With ωB97X-D3(BJ), we obtain for gaseous SnH(NMe2)2⁺ (singlet, cation of: bis(dimethylamido)hydridotin) a Hirshfeld charge on the Sn atom of 0.80 e, a Hirshfeld charge on the lone H on the central Sn of 0.00 e and a Hirshfeld charge on each dimethylamido ligand of 0.10 e.

Calculations on SiMeCl3 adsorbed on β-Si3N4(0001) with 6.0 NH2 and 6.0 NH per nm² (adsorbed without dissociation, 0.67/nm²) with r²SCAN+rVV10 yield a deformation energy of the surface of 0.01 eV, a deformation energy of the adsorbate of 0.01 eV, an interaction energy of the deformed adsorbate and surface of -0.46 eV and a nonlocal dispersion term of the adsorption energy of -0.26 eV.

Calculations on the reaction O2* → 2 O* on Ru(10-15) with rev-vdW-DF2 (remark: not checked against measurements) yield a reaction energy (each species adsorbed separately) of -3.57 eV.

Calculations on gaseous NbCl4(NMe2) with PBE0-D3(BJ) yield a shortest Nb-Cl distance (centre to ligand) of 2.298 Å, a longest Nb-Cl distance (centre to ligand) of 2.347 Å, a Nb-N distance (centre to ligand) of 1.894 Å, an intrinsic atomic orbital charge on the central Nb of 1.34 e and a Bader charge on the central Nb of 2.45 e.